InAlP2 [P3m1]
functional: DFT (PBEsol)
lattice constant a: 3.999 Å
lattice constant c: 6.583 Å
crystallographic density Dx: 3.711 g/cc
mean nearest-neighbour (NN) spacing: 2.412 Å
shortest interatomic distance d_min: 2.367 Å